Simulation summary

Q: What does DFT-PBEsol give for B6PN5 (P31m, no. 157)?
A: The formation energy is -0.87 eV/atom.

Task: estimate the PET-OMat-S (machine-learned potential) result for the (100) surface of CSi3 (Fmm2) (8.5 Å film).
Answer: surface energy 1.20 J/m2

Q: What does DFT-PBEsol give for Ga2SbP (P-4m2, no. 115)?
A: The shear modulus (Hill average) is 38.56 GPa, the Young's modulus (Hill average) is 96.47 GPa, the energy of mixing from GaSb and GaP in the F-43m structure is 72.14 meV/atom, the Poisson's ratio (Hill average) is 0.251, the longitudinal speed of sound in a polycrystal is 4.796 km/s and the transverse speed of sound in a polycrystal is 2.766 km/s.

Q: What does DFT-PBE give for the (11-20) surface of TaMoN2 (P3m1) (4.6 Å film)?
A: The work function is 3.25 eV.